First-principles data

At the rev-vdW-DF2 level, the band of the rock of CH3 bonded to C (mixed with the wag of CH2 bonded to C and Mo; the lower in wavenumber of 2 such; one mode per cell) at the reacting site after the step O-MoCl4* + BEt3 → O-MoEtCl3* + BEt2Cl (earlier: MoCl5 binds at O-H and loses Cl as HCl) on α-cristobalite SiO2(101) with a single-silanol density of 4.9 nm⁻² (simulation cell of 1.6 nm²) (remark: not checked against measurements; the product may have lower forms) shows an infrared band strength per cell for out-of-plane polarisation of 60 km/mol.